Compound & Symmetry & Method & Result \\
\hline
Au3K2CsAs2 & R-3m & r²SCAN+rVV10 & G 13.7 GPa; elastic modulus (E) 35.3 GPa \\
GaNaRb2As2 & Pmma & rev-vdW-DF2 & volume per atom 32 Å3/atom \\